Simulation summary

* clean MgO(100) surface, surface Mg atom (bonded to 4 O, and to 2 F of the adsorbate; 0.2 Å above the adsorbate-free surface's top heavy atom) beside reacted CF2 (split into CO (with O from the slab, on Mg) and 2 × F (on Mg)), surface coverage 0.71 nm⁻²: HSE06 ΔSCF on r2SCAN+rVV10 geometries (remark: its lab check passed, but had no case like this; other products may be lower) core-level Mg 2p3/2 binding-energy shift (relative to the substrate's own line) 0.52 eV